First-principles data

Ta (Im-3m), Ti substituting for Ta at a ⟨100⟩ edge dislocation, Burgers vector ⟨100⟩, line along ⟨011⟩, glide plane (011), one defect per 9.3 Å of line | DFT (PBEsol) | distance from Ti to its nearest atom (at the core): 2.63 Å | Löwdin charge of Ti (at the core): 0.24 e | distance of its best site from the core's centre: 1.3 Å | excess Voronoi volume of its best site in the clean core: -9.6 %
Si (Fd-3m), Ti_i at the core of the vacancy-type Frank partial dislocation, Burgers vector 1/3⟨111⟩, line along ⟨110⟩, fault plane (111), core structure: 5/7 ring, with every atom fourfold, one defect per 15.4 Å of line | r2SCAN meta-GGA (remark: an electronic state is unsure) | distance from Ti to its nearest atom (at the core, charge +1): 2.42 Å | Löwdin charge of Ti (at the core, charge +1): 0.59 e | Hirshfeld moment of Ti (at the core, charge +1): 0.61 μB | distance of its best site from the core's centre (charge +1): 1.8 Å | excess Voronoi volume of its best site in the clean core (charge +1): 2.8 %